Simulation summary

crystal; symmetry; case; method; remark; magnetic moment [μB per atom]
Ag₉GdMg₂; P6₃/mmc, hexagonal; -; PBE+U; -; 0.0
infinite-layer FeO₂Sr; -; -; DFT (PBEsol); -; 0.8
CoIr₂Ru₂; R3m, rhombohedral; +1.5% [0001] uniaxial strain; BLYP; -; 0.3
MnFe3; P4/mmm; -2% biaxial strain in the (110) plane; DFT-LDA; -; 1.8
murashkoite (iron(III) phosphide); -; (001)-plane biaxial strain: +2%; DFT-LDA; not the ground state; 0.2
Ni4N; Pm-3m; -; DFT-LDA; -; 0.2
BCa₂Cr₂O₇; P4̄2₁m, tetragonal; -; PBE+U; -; 0.4
CoCs₂F₆Na; R3̄m, rhombohedral; (0001)-plane biaxial strain: -0.5%; DFT (PBE); -; 0.1